DFT results

| Compound | Symmetry | System | Theory | Electron affinity [eV] |
|---|---|---|---|---|
| CaSb10O10S6 | C2/c | (001) surface, ending in O over S, from the bulk band edges | HSE06 | 3.7 |
| triclinic C20H12FeN8Pd(110) surface | P-1 | terminated by N (out of C2HN), with H, H, C2H (out of C2HN) and C beneath, from the bulk band edges | r²SCAN+rVV10 | 3.6 |
| monoclinic Lu5Ru2O12(11-2) surface | C2/m | O-terminated, with RuO4 beneath, from the bulk band edges | r2SCAN | 4.9 |
| triclinic Y3BiO7(010) surface | P-1 | O-terminated, with O and 2 O beneath, from the bulk band edges | r2SCAN | 4.2 |
| tetragonal BaLa2ZnO5(101) surface | I4/mcm | terminated by half a layer of O, with La beneath, from the bulk band edges | r2SCAN | 1.7 |
| monoclinic CaHfSiO5(110) surface | C2/c | O-terminated, with CaSiO, O and O beneath, from the bulk band edges | r2SCAN | 1.5 |
| rhombohedral HgIn4P4S(11-20) surface | R3m | HgIn4P4S-terminated, with HgIn4P4S beneath, from the bulk band edges | r²SCAN+rVV10 | 4.7 |
| tetragonal BaAl2Te4(210) surface | P4/nbm | terminated by BaTe (out of BaAl2Te2), with Te, Al2Te (out of BaAl2Te2) and Te beneath, from the bulk band edges | HSE06 | 2.5 |
| monoclinic Ag5BiO4(001) surface | P21/c | Ag-terminated, with O beneath, from the bulk band edges | r2SCAN | 3.3 |
| monoclinic CuNbO3(110) surface | C2/m | O-terminated, with O and NbO beneath, from the bulk band edges | r2SCAN | 5.1 |
| triclinic C22H34Co2N2O20(100) surface | P-1 | terminated by O (out of CO), with half a layer of H, CO, O, half a layer of H, H, C (out of CO) and C beneath, from the bulk band edges | r²SCAN+rVV10 | 3.8 |
| Y2O2(CN2) | P63/mmc | (10-11) surface, ending in O over N, from the bulk band edges | HSE06 | 2.0 |